First-principles data

- Ta3CN2 (space group Amm2), (010) surface, 4.6 Å film: PET-OMAD-S (machine-learned potential) surface energy 3.11 J/m²
- hexagonal AgMg14Sb (space group P-6m2), V_Mg^{0} (next to 10 Mg and 2 Sb), 32-atom host supercell, chemical potentials taken from the elemental phases: r²SCAN formation energy 0.61 eV